Calculated properties

[rev-vdW-DF2] monoclinic Sn₄SSe₂Te (space group Pm): hole effective mass (harmonic mean over directions) = 0.437 m₀
[WC] tetragonal RbLiMgF₄ (space group P4/mmm), under 2 GPa pressure (remark: doubtful): hole effective mass (harmonic mean over directions) = 3.549 m₀
[DFT (r2SCAN)] hexagonal magnesium telluride (MgTe) (space group P6₃mc), under 1.5 GPa pressure: hole effective mass (harmonic mean over directions) = 0.514 m₀
[DFT (r2SCAN)] trigonal MgZn₇S₆Se₂ (space group P3m1): hole effective mass (harmonic mean over directions) = 0.454 m₀
[DFT (r2SCAN)] orthorhombic TiSi₃O₈ (space group Fmm2): hole effective mass (harmonic mean over directions) = 1.613 m₀
[PBEsol+D3] tetragonal AlBN₂ (space group P-4m2), +2% biaxial strain parallel to (100) (remark: doubtful): hole effective mass (harmonic mean over directions) = 0.729 m₀
[WC] Sr3Hf2SnO9 (space group P-3m1), -0.8% biaxial strain in the (0001) plane: hole effective mass (harmonic mean over directions) = 1.171 m₀
[PBE+U] CdMnSeTe (space group R3m), +2% uniaxial strain along [0001] (remark: not the ground state): hole effective mass (harmonic mean over directions) = 0.181 m₀, largest atomic spin magnetic moment = 4.588 Bohr magnetons
[DFT (PBE)] rhombohedral In₂GaAlS₆ (space group R3): hole effective mass (harmonic mean over directions) = 0.650 m₀
[rev-vdW-DF2] alpha-germanium selenide, uniaxially strained by -3% along [001]: hole effective mass (harmonic mean over directions) = 0.277 m₀, E(ε) − E(0) = 1.311 meV/atom, applied uniaxial stress (σ > 0 for tension) = -0.577 GPa
[PBE+D3(BJ)] monoclinic SnPtS₂Se₂ (space group P2/m) (remark: doubtful: the gap is so narrow that the bands may be inverted): hole effective mass (harmonic mean over directions) = 0.273 m₀
[DFT (PBEsol)] MgZn4O5 (space group I-4m2), +1% biaxial strain in the (110) plane: hole effective mass (harmonic mean over directions) = 0.559 m₀, E(ε) − E(0) = 0.687 meV/atom, avg. in-plane stress (+ = tension) = 0.930 GPa
[TPSS] tetragonal MgLa₂TiO₆ (space group P4/mmm): hole effective mass (harmonic mean over directions) = 0.989 m₀
[DFT (r2SCAN)] MgZn6O7 (space group C2/m), +1.2% uniaxial strain along [010] (remark: doubtful): hole effective mass (harmonic mean over directions) = 1.051 m₀
[DFT (PBE)] tetragonal titanium dioxide (TiO₂) (space group P4₂/mnm), using the SnO₂ cell parameters: hole effective mass (harmonic mean over directions) = 2.833 m₀, Hill shear modulus = 65.70 GPa, E_VRH = 152.2 GPa, elastic stiffness c11 = 116.6 GPa, elastic stiffness c12 = 9.44 GPa [experiment: unstrained TiO2 (anatase, I41/amd): hole mass 0.8 m_e; unstrained TiO2 (rutile, P42/mnm): shear modulus 113.6 GPa (298 K), Young's modulus 284.2 GPa (polycrystal, 298 K)]
[DFT (PBE)] KLaZr2O6 (space group Pmma) (remark: doubtful): hole effective mass (harmonic mean over directions) = 2.473 m₀